Within r2SCAN+rVV10, V9Cu in Cmmm is found to have an electronic density of states near the Fermi level (within about 0.2 eV) of 1.302 states/eV per atom.

Within HSE06, the (100) B19 AuTi surface (film 13.8 angstroms in thickness) is found to have a magnetic moment of 0.71 Bohr magnetons per atom.

Within MEAM (force field), Ni<sub>4</sub>Pd in C2/m, no. 12 is found to have a bulk modulus of 187 GPa.

Within HSE06, the (111) fluorite-type UN<sub>2</sub> surface (film 15.1 angstroms in thickness) is found to have a CBM depth below vacuum of 4.40 eV.

CsH<sub>2</sub>PO<sub>4</sub> in Fdd2, no. 43 was studied in PBEsol (remark: doubtful), where its directionally averaged hole effective mass (harmonic mean) equals 4.939 m0.

the (010) AlAuS<sub>2</sub> surface in P2/c, no. 13 (film 7.1 angstroms in thickness) was studied in r2SCAN, where its specific surface energy equals 0.18 J m-2.

Within PBEsol, PtSnTe<sub>4</sub> in P2/m, no. 10 is found to have an electronic density of states near the Fermi level (within about 0.4 eV) of 0.403 states/eV per atom and an excess enthalpy over a mechanical mixture of P-3m1 PtTe<sub>2</sub> and P-3m1 SnTe<sub>2</sub> of -0.788 meV per atom.

Within HSE06, Ga2Al3PAs4 in R3m is found to have a formation enthalpy of -0.57 eV per atom.

Within r2SCAN+rVV10, Ni<sub>2</sub>GeO<sub>4</sub> in Fd-3m, no. 227 is found to have a max. atomic spin moment m<sub>s</sub> of 1.675 μB. Experimentally, it has an ordered moment of 2.2 μB (spinel, for Ni, neutron diffraction).

An Ir atom occupying a Rh lattice site (Ir<sub>Rh</sub>) in Ga<sub>3</sub>Rh<sub>2</sub>Sr<sub>2</sub> in C2/m, no. 12 (site fraction 1/8) was studied in r2SCAN (remark: doubtful: the cells may differ in a second way, such as a distortion that only some of them made, so their differences needn't come from the stated change), where its electronic density of states near the Fermi level (within about 0.4 eV) equals 0.394 states/eV per atom.

Within PBEsol, the (010) SnGeTe<sub>3</sub> surface in Ima2, no. 46 (film 18.9 angstroms in thickness) is found to have a mean NN distance of 2.853 Å, a distance between the top and bottom atomic planes of the slab of 16.51 Å and a shortest interatomic distance d<sub>min</sub> of 2.748 Å.

A La atom occupying a Sr lattice site (La<sub>Sr</sub>) in MoSr<sub>3</sub>O<sub>6</sub> in R-3, no. 148 (site fraction 1/12) was studied in HSE06, where its substitution energy equals -1.38 eV.

CoIrNb in Cmcm, no. 63 was studied in PBEsol+DMFT, where its largest long-lived d-shell local moment in the paramagnetic state equals 0.218 μB, its max. instantaneous d moment equals 1.718 μB and its m*/m<sub>band</sub> equals 1.267.

Within rSCAN, Pt substituting for Au in AuNiSb in F-43m (1 in 8) is found to have an electronic density of states near the Fermi level (within about 0.4 eV) of 0.540 states/eV per atom.

Within r2SCAN, the (001) AlGa<sub>3</sub>Zr<sub>3</sub> surface in C2/m, no. 12 (film 12.6 angstroms in thickness) is found to have an electronic density of states near the Fermi level (within about 0.2 eV) of 0.510 states/eV per atom.

the (110) ordered In<sub>0.2</sub>Ga<sub>0.4</sub>Al<sub>0.4</sub>N surface in I4mm, no. 107 (film 6.4 angstroms in thickness) was studied in r2SCAN, where its ionization potential equals 4.47 eV.

the (100) NiRu<sub>2</sub>Mo surface in Imm2, no. 44 (film 4.1 angstroms in thickness) was studied in HSE06 (remark: doubtful), where its electronic density of states near the Fermi level (within about 0.2 eV) equals 0.704 states/eV per atom.

Within HSEsol, an Al atom occupying a Fe lattice site (Al<sub>Fe</sub>) in FePdCl<sub>4</sub> in I-4, no. 82 (site fraction 1/4) is found to have a computed maximum bandgap in the neighbourhood of the Fermi energy of 1.058 eV, a computed highest occupied to lowest unoccupied eigenvalue gap of 1.058 eV, a net spin magnetic moment per cell of 11 μB and a max. atomic spin moment m<sub>s</sub> of 3.919 μB.

Within HSE06, Ga<sub>2</sub>BaGe<sub>2</sub> in I4/mmm, no. 139 (remark: doubtful: it includes the strain energy of another functional's geometry) is found to have a formation enthalpy of -0.36 eV per atom.

A Ge atom occupying an Al lattice site (Ge<sub>Al</sub>) (site 2 of 3) in Al<sub>10</sub>Ba<sub>7</sub> in R-3m, no. 166 (site fraction 1/20) was studied in r2SCAN, where its substitution energy equals -0.65 eV.

Within PBEsol+D3(BJ), the (100) surface of Cd2SeTe in P4/nmm (6.2 Å film) (remark: doubtful: it includes the strain energy of another functional's geometry) is found to have a specific surface energy of 0.83 J m-2.

Within HSE06, the (010) Sc<sub>6</sub>SiSe<sub>3</sub>S<sub>2</sub> surface in C2/m, no. 12 (film 16.8 angstroms in thickness) (remark: doubtful: it includes the strain energy of another functional's geometry) is found to have a specific surface energy of 0.96 J m-2.

Within r2SCAN, a neutral H vacancy defect (Vac<sub>H</sub>) in BiGaRbH in P3m1, no. 156 (36-atom simulation cell, with respect to the elemental phases) is found to have a formation energy of 0.69 eV.

A Mo atom occupying a Nb lattice site (Mo<sub>Nb</sub>) in VNb<sub>2</sub>Hf<sub>2</sub>C<sub>5</sub> in R-3m, no. 166 (site fraction 1/8) was studied in r2SCAN (remark: doubtful: the cells may differ in a second way, such as a distortion that only some of them made, so their differences needn't come from the stated change), where its electronic density of states near the Fermi level (within about 0.4 eV) equals 0.296 states/eV per atom.